Calculated properties

With r²SCAN+U, we obtain for CuMn2V3P6O24 (space group P1) a net spin moment of 0.00 Bohr magnetons per atom. Calculations on TiAl2MnO6 (space group R3) with r²SCAN+U yield a net spin moment of 0.00 Bohr magnetons per atom. Calculations on CuK2Br2Cl2 (space group Fmmm) with r²SCAN+U+rVV10 yield a net spin moment of 0.00 Bohr magnetons per atom. With r²SCAN, we obtain for Y2CoAuC (space group P4/mmm) a net spin moment of 0.00 Bohr magnetons per atom. With r²SCAN, we obtain for Al3Gd (space group R-3m) a net spin moment of 0.00 Bohr magnetons per atom. Calculations on CrCo2Rh9 (space group P4/mmm) with r²SCAN yield a net spin moment of 0.42 Bohr magnetons per atom. Calculations on CeAlB2O6 (space group R-3) with r²SCAN+U yield a net spin moment of 0.10 Bohr magnetons per atom. With r²SCAN+U, we obtain for MoLiSb2O8 (space group Cmmm) a net spin moment of 0.00 Bohr magnetons per atom. Calculations on IrMgSr2O6 (space group Fm-3m) with r²SCAN yield a net spin moment of 0.00 Bohr magnetons per atom. Calculations on Ti6InC (space group R-3) with r²SCAN yield a net spin moment of 0.10 Bohr magnetons per atom. With r²SCAN+U, we obtain for HgCuRa2O4 (space group P4/mmm) a net spin moment of 0.00 Bohr magnetons per atom. Calculations on UMgLi2S4 (space group P2/m) with r²SCAN yield a net spin moment of 0.25 Bohr magnetons per atom.